Calculated properties

monoclinic Cu2H2OS (space group Pm); DFT (PBE); calculated energy gap 0.00 eV